DFT results

## decomposition of adsorbed Rh(C<sub>2</sub>H<sub>5</sub>)(PF<sub>3</sub>)<sub>2</sub> to adsorbed Rh(PF<sub>3</sub>)<sub>2</sub> and adsorbed C<sub>2</sub>H<sub>5</sub> on Al/Rh-terminated RhAl(110)
r²SCAN+rVV10//rev-vdW-DF2 results
remark: this method puts whole depositions too far uphill
reaction energy at infinite separation of the adsorbed species: -0.37 eV

## amorphous phase of Hf<sub>2</sub>Si<sub>2</sub>O<sub>5</sub>N<sub>2</sub>, reaction Hf-N + NH3 → Hf-NH2 + H-N of one molecule with one Hf-N bond, at one 2 Å bond picked as typical, with the attacked Hf bonded to 5 O and 1 N, and the leaving N to 2 Si and 1 Hf at angles of 100° and 139° to the bond, in the product
r²SCAN+rVV10 results
remark: a learned potential made the glass; other bonds change too; the attacked bond doesn't fully break
Hf–N distance for the scissile bond (attacked to departing atom): 2.21 Å
separation between the Hf under attack and the incoming molecule's N: 2.15 Å
separation between the incoming molecule's N and the transferred H: 3.64 Å
N(leaving)–H(transferred) distance: 1.04 Å